Calculated properties

## ordered PbS0.8Se0.2 (space group C2/m, #12)
revTPSS results
remark: doubtful
average electron effective mass: 0.14 m_0